ThC (thorium monocarbide) (P63/mmc)
functional: r2SCAN meta-GGA
total magnetic moment per atom: 0.00 μB per atom

Bi2O3 (R3)
functional: r2SCAN meta-GGA
density: 8.08 g/cm3
energy above the lowest-energy combination of other phases: 78 meV per atom
cohesive energy: 3.82 eV/atom
measured: Bi2O3 (P21/c): cohesive energy 3.61 eV per atom (heats of formation); Bi2O3 (α (bismite), P21/c): density 9.371 g/cm³ (298 K, X-ray density)

ZrNb2MoAs4 (Pm)
functional: r2SCAN meta-GGA
G: 75 GPa
modulus of elasticity: 191 GPa

Tl5PbSi3 (Cmce)
functional: r2SCAN meta-GGA
E_f: 0.03 eV/atom

Mg3NiO4 (Pm-3m)
functional: r2SCAN+U
atomic volume: 9.3 Å3/atom

MgB2O4 (magnesium metaborate) (C2/c)
functional: r2SCAN meta-GGA
G: 67 GPa
modulus of elasticity: 172 GPa

NbV2Se2 (P-3), double counting: fixed, bands: r2scan, kelvin: 600
functional: r2SCAN+DMFT at 600 K with a fixed double counting, paramagnetic
energy gap from paramagnetic DMFT: 0.0 eV
m*/m_band (DMFT): 1.42
γ per formula unit (DMFT): 11.1 mJ/(mol K²)
largest long-lived local moment along one axis in paramagnetic DMFT: 0.43 Bohr magnetons
largest DMFT instantaneous on-site magnetic moment (z component): 1.99 Bohr magnetons

AuAs3 (I-42d), (213) slab
functional: r2SCAN+rVV10
E_surf: 0.41 J/m^2

Li4Be3O5 (C2), (100) slab
functional: r2SCAN meta-GGA
E_vac − E_VBM: 4.49 eV

SrHf2CoP4 (P21/m)
functional: r2SCAN+rVV10
atomic volume: 18.5 Å3/atom

Na2BeO2 (sodium beryllate) (P21/c)
functional: HSE06 hybrid DFT
calculated band gap Eg: 4.48 eV

CuFeRh2O5 (P-6m2)
functional: HSE06 hybrid DFT
calculated minimum direct band gap: 1.60 eV
density: 6.68 g/cm3
energy above the lowest-energy combination of other phases: 21 meV per atom